r²SCAN run on ThAu2Ge2 (I4/mmm) finished: mean ε2 over 800–2500 nm (interband only, no Drude term) = 35